{"formula": "eta-Cu2In", "xc": "r2SCAN+rVV10", "volume [A^3/atom]": 14.7}
{"formula": "Ca2 H6 Ir1", "sg": "P-3m1", "xc": "r2SCAN", "net magnetization [μB/atom]": 0.00}